{"formula": "La5Fe6Co13", "sg": "R-3m", "xc": "DFT (PBE)", "net spin moment [Bohr magnetons per atom]": 1.22}